DFT results

[r2SCAN] HoWO4Br [P-1]: bulk modulus B = 75 GPa
[r2SCAN] TaRuTe4 [C2/m]: bulk modulus B = 26 GPa
[r2SCAN] Cs2BaMgH6 [Fm-3m]: bulk modulus B = 24 GPa
[r2SCAN] Ag3HgAl2 [P-6m2]: bulk modulus B = 91 GPa
[r2SCAN+U] Gd7Cu15AuTaO32 [P1]: bulk modulus B = 172 GPa
[r2SCAN+U+rVV10] triclinic sodium cobalt oxide (Na2Co5O10) [P-1, no. 2]: bulk modulus B = 88 GPa
[r2SCAN] tetragonal LiZr7Zn8 intermetallic [P4/mmm, no. 123]: bulk modulus B = 101 GPa
[r2SCAN+rVV10] BaHfSb2 [R-3m]: bulk modulus B = 56 GPa
[r2SCAN+rVV10] monoclinic Ag2CdGeSe4 [Pc, no. 7]: bulk modulus B = 51 GPa
[r2SCAN] monoclinic lanthanum gadolinium aluminum oxide (LaGd5Al6O18) [P21/m, no. 11]: bulk modulus B = 200 GPa
[r2SCAN] hexagonal N2SiTi3 [P63/mmc, no. 194]: bulk modulus B = 219 GPa
[r2SCAN] tetragonal Lu3Y4Pd4 intermetallic [I4/mmm, no. 139]: bulk modulus B = 71 GPa